Computed values

DFT-PBE predicts that anatase HfO2 (remark: doubtful) has an energy relative to the fluorite structure of -79.32 meV/atom.
DFT (LDA) predicts that rutile-type ZrO2 (remark: doubtful: it includes the strain energy of another functional's geometry) has an energy relative to the fluorite structure of 55.57 meV/atom.